## (O₂)_i in amorphous In–Ga–Zn–O (In:Ga:Zn = 2:3:1), at a void-edge site hosting molecular O₂ (S = 1) at q = 0, neither O coordinated to a metal
HSE06 (relaxed in HSE06) results
remark: a learned potential made the glass; not checked against measurements, and a related check on crystals missed; one site in one model
(0/2−) transition level below the conduction band: 0.80 eV
(0/−) acceptor level below the conduction band: 0.37 eV
(−/2−) double acceptor level below the conduction band: 1.24 eV

## nitrogen substituting for oxygen in amorphous indium zinc oxide with In:Zn = 2:1, at the oxygen site whose three bonds to indium measured 2.09, 2.09 and 2.12 Å before defect formation
HSE06 hybrid DFT results
remark: a learned potential made the glass; not checked against measurements, and a related check on crystals missed; a single hole may be bound too weakly; one site in one model
(+/0) donor level below the conduction band: -0.18 eV
(+/0) donor level above the valence band: 2.02 eV